ilmenite-type SnMgO3 by RPBE => harmonic average of the effective mass of holes over crystal directions 1.937 m₀
Ru in #225 by PBEsol => theoretical density 12.55 g cm⁻³, average nearest-neighbor distance 2.665 Å, a-axis lattice constant 3.768 Å, avg. NN distance at the Ru site (12 neighbors) 2.665 Å [experiment: Ru (P63/mmc): density 12.44 g/cm³]
AlScN2 in #33 by LDA (remark: doubtful: it includes the strain energy of another functional's geometry) => relative total energy (P-3m1 phase taken as zero) 64.97 meV per atom
CuK2As in #63, -0.75% equibiaxial strain in (001) by PBE0 => theoretical band gap 2.4 eV
GaInPSb in #156 by LDA (remark: without LO-TO splitting) => top zone-centre optical mode 313 cm⁻¹
LiBi2NbO6 in Pm by PBEsol => atomic volume 16 A^3/atom
FeLi2BO4 in #7 by r2SCAN => maximum local spin moment 4.020 μ_B
NbBaO2S in #123 by LDA => bulk modulus B_0 147 GPa
AlScY6N8 in #12, under biaxial strain of +1% in the (001) plane, other dimensions fixed by PBEsol => theoretical band gap 0.2 eV
SrSc2NbO6 in R32, at 4.5 GPa by BLYP => total DOS at the Fermi energy 0.625 states/eV per atom
chalcopyrite AlAgSe2 by PW91 => theoretical band gap 1.1 eV [experiment: band gap 2.55 eV (chalcopyrite)]
BiK4SbO5 in #38 by PBE => atomic volume 23 A^3/atom